DFT results

We ran PBEsol on rhombohedral Zn2HfSiO6 (space group R3, #146) and found that its C13 is 143.1 GPa, its C44 is 107.2 GPa, its S-wave velocity of the polycrystalline material is 3.824 km/s and its θD from elastic constants is 590.9 K. When rhombohedral MgLa2CrO6 (space group R-3, #148) is calculated with r2SCAN, the calculated energy gap is 0.00 eV.